First-principles data

ordered Si0.5Ge0.5 (space group P-6m2) by r2SCAN -> isotropic shear modulus μ (Hill approximation) 60.77 GPa, Hill-averaged Young's modulus 147.6 GPa, elastic tensor component C11 173.4 GPa, elastic tensor component C12 52.86 GPa, elastic tensor component C13 31.64 GPa
MnMo2CoGe2 (space group P3m1) by SevenNet-l3i5 (machine-learned potential) -> isotropic shear modulus μ (Hill approximation) 36.16 GPa, Hill-averaged Young's modulus 101.5 GPa, elastic tensor component C11 246.2 GPa, elastic tensor component C12 155.9 GPa, elastic tensor component C13 125.4 GPa, elastic tensor component C33 282.6 GPa
MoSiC2 (space group P-4m2) by PET-OMat-S (machine-learned potential) -> isotropic shear modulus μ (Hill approximation) 54.35 GPa, Hill-averaged Young's modulus 150.0 GPa, elastic tensor component C11 280.7 GPa, elastic tensor component C12 141.4 GPa, elastic tensor component C13 174.8 GPa, elastic tensor component C33 358.1 GPa
ordered Ba0.5Ca0.5F2 (space group R-3m) by PBEsol -> isotropic shear modulus μ (Hill approximation) 25.43 GPa, Hill-averaged Young's modulus 68.16 GPa, elastic tensor component C11 94.11 GPa, elastic tensor component C12 59.16 GPa, elastic tensor component C13 54.20 GPa
ordered SrHf0.5Zr0.5O3 (space group Fm-3m), at 5 GPa by PBEsol -> isotropic shear modulus μ (Hill approximation) 105.7 GPa, Hill-averaged Young's modulus 267.6 GPa, elastic tensor component C11 403.1 GPa, elastic tensor component C12 84.64 GPa, elastic tensor component C44 79.83 GPa
Mg2Pb (space group Fm-3m), on the lattice of Mg2Sn by PBEsol -> isotropic shear modulus μ (Hill approximation) 26.87 GPa, Hill-averaged Young's modulus 67.69 GPa, elastic tensor component C11 77.42 GPa, elastic tensor component C12 31.61 GPa, elastic tensor component C44 29.90 GPa, Poisson's ratio (Voigt–Reuss–Hill average) 0.259; vs lab value: unstrained Mg2Pb (Fm-3m): shear modulus 28.3 GPa, Young's modulus 68.2 GPa, C11 71.7 GPa, C12 22.1 GPa, C44 30.9 GPa, Poisson's ratio 0.21
TiSiO4 (space group P-421m), on the lattice of GeSiO4 by rigid-ion Morse (force field) -> isotropic shear modulus μ (Hill approximation) 168.5 GPa, Hill-averaged Young's modulus 432.6 GPa, elastic tensor component C11 494.7 GPa, elastic tensor component C12 229.2 GPa, elastic tensor component C13 229.6 GPa, elastic tensor component C33 659.4 GPa
Th2AlH4 (space group I4/mcm) by MACE-MPA-0 (machine-learned potential) -> isotropic shear modulus μ (Hill approximation) 59.68 GPa, Hill-averaged Young's modulus 149.0 GPa, elastic tensor component C11 160.9 GPa, elastic tensor component C12 56.39 GPa, elastic tensor component C13 59.84 GPa, elastic tensor component C33 224.7 GPa
ordered HgS0.5Se0.5 (space group P-4m2) by PBEsol (remark: doubtful: the k-mesh, or the interpolation on it, may be too coarse) -> isotropic shear modulus μ (Hill approximation) 15.25 GPa, Hill-averaged Young's modulus 42.64 GPa, elastic tensor component C33 77.62 GPa, elastic tensor component C44 24.26 GPa, transverse sound velocity v_t of the polycrystalline aggregate 1.381 km/s, elastic Debye temperature θ_D 155.9 K
TiMoN2 (space group P-3m1) by PET-MAD-S 1.6 (machine-learned potential) -> isotropic shear modulus μ (Hill approximation) 181.0 GPa, Hill-averaged Young's modulus 447.3 GPa, elastic tensor component C11 454.8 GPa, elastic tensor component C12 140.3 GPa, elastic tensor component C13 205.7 GPa, elastic tensor component C33 552.6 GPa
InAlSb2 (space group P-4m2) by r2SCAN+rVV10 -> isotropic shear modulus μ (Hill approximation) 26.62 GPa, Hill-averaged Young's modulus 68.17 GPa, elastic tensor component C11 92.76 GPa, elastic tensor component C12 23.01 GPa, elastic tensor component C13 39.69 GPa
TiTaNi2Al4 (space group Pmm2) by SevenNet-0 (machine-learned potential) (remark: doubtful: it relaxed to a cell whose proportions differ from the given one's by over 8%) -> isotropic shear modulus μ (Hill approximation) 29.22 GPa, Hill-averaged Young's modulus 81.85 GPa
Sn2CO (space group R-3m) by SevenNet-l3i5 (machine-learned potential) -> isotropic shear modulus μ (Hill approximation) 15.07 GPa, Hill-averaged Young's modulus 43.26 GPa, elastic tensor component C11 176.2 GPa, elastic tensor component C12 84.01 GPa, elastic tensor component C13 81.23 GPa, elastic tensor component C33 153.6 GPa
GaSi11 (space group Cm) by PET-MAD-S 1.6 (machine-learned potential) -> isotropic shear modulus μ (Hill approximation) 46.55 GPa, Hill-averaged Young's modulus 118.8 GPa, Poisson's ratio (Voigt–Reuss–Hill average) 0.276, isotropic aggregate V_P 6.675 km/s, transverse sound velocity v_t of the polycrystalline aggregate 3.714 km/s, elastic Debye temperature θ_D 493.6 K
Cu3Au-type ScPt3 by SevenNet-0 (machine-learned potential) -> isotropic shear modulus μ (Hill approximation) 42.00 GPa, Hill-averaged Young's modulus 116.7 GPa, elastic tensor component C11 231.8 GPa, elastic tensor component C12 146.2 GPa, elastic tensor component C44 41.49 GPa, Poisson's ratio (Voigt–Reuss–Hill average) 0.389
ScH2F (space group P4/mmm), on the lattice of InH2F by PET-MAD-S 1.6 (machine-learned potential) -> isotropic shear modulus μ (Hill approximation) 20.56 GPa, Hill-averaged Young's modulus 54.88 GPa, elastic tensor component C11 141.2 GPa, elastic tensor component C12 5.99 GPa, elastic tensor component C13 4.68 GPa, elastic tensor component C33 188.7 GPa
Ge by PET-MAD-S 1.6 (machine-learned potential) -> isotropic shear modulus μ (Hill approximation) 35.94 GPa, Hill-averaged Young's modulus 89.88 GPa, elastic tensor component C11 95.33 GPa, elastic tensor component C12 42.36 GPa, elastic tensor component C44 44.09 GPa, Poisson's ratio (Voigt–Reuss–Hill average) 0.250; vs lab value: shear modulus 56.4 GPa (treated as isotropic solid), Young's modulus 132 GPa, C11 129 GPa (cubic, single crystal, 298 K), C12 48 GPa (cubic, single crystal, 298 K), C44 67.1 GPa (diamond structure), Poisson's ratio 0.27 (298 K)
SrCaPBr (space group P4/mmm) by PBEsol -> isotropic shear modulus μ (Hill approximation) 27.90 GPa, Hill-averaged Young's modulus 68.54 GPa, elastic tensor component C11 67.95 GPa, elastic tensor component C12 31.85 GPa, elastic tensor component C13 10.75 GPa, elastic tensor component C33 144.9 GPa
HfWTi3C5 (space group R3m) by PET-OMat-S (machine-learned potential) -> isotropic shear modulus μ (Hill approximation) 177.8 GPa, Hill-averaged Young's modulus 436.1 GPa, elastic tensor component C11 499.4 GPa, elastic tensor component C12 146.8 GPa, elastic tensor component C13 156.6 GPa, elastic tensor component C33 473.1 GPa
MnMo (space group Pm-3m) by PET-OMat-S (machine-learned potential) -> isotropic shear modulus μ (Hill approximation) 51.53 GPa, Hill-averaged Young's modulus 142.2 GPa, elastic tensor component C11 239.9 GPa, elastic tensor component C12 176.4 GPa, elastic tensor component C44 71.35 GPa, Poisson's ratio (Voigt–Reuss–Hill average) 0.380
Li2FeP2Se6 (space group P312) by PET-OMat-S (machine-learned potential) -> isotropic shear modulus μ (Hill approximation) 17.73 GPa, Hill-averaged Young's modulus 45.09 GPa, elastic tensor component C11 83.08 GPa, elastic tensor component C12 33.77 GPa, elastic tensor component C13 12.18 GPa, elastic tensor component C33 40.57 GPa
LaTaO4 (space group C2/c) by PET-OMAD-S (machine-learned potential) -> isotropic shear modulus μ (Hill approximation) 41.52 GPa, Hill-averaged Young's modulus 112.5 GPa, Poisson's ratio (Voigt–Reuss–Hill average) 0.354, isotropic aggregate V_P 4.908 km/s, transverse sound velocity v_t of the polycrystalline aggregate 2.332 km/s, elastic Debye temperature θ_D 324.7 K
TiMoRu2 (space group P4/mmm) by PET-OMat-S (machine-learned potential) -> isotropic shear modulus μ (Hill approximation) 105.9 GPa, Hill-averaged Young's modulus 276.3 GPa, elastic tensor component C11 394.7 GPa, elastic tensor component C12 134.9 GPa, elastic tensor component C13 182.9 GPa, elastic tensor component C33 336.9 GPa
Sc3AlO6 (space group R3) by MACE-MPA-0 (machine-learned potential) -> isotropic shear modulus μ (Hill approximation) 89.80 GPa, Hill-averaged Young's modulus 230.6 GPa, elastic tensor component C11 320.7 GPa, elastic tensor component C12 142.5 GPa, elastic tensor component C13 104.3 GPa, elastic tensor component C33 270.1 GPa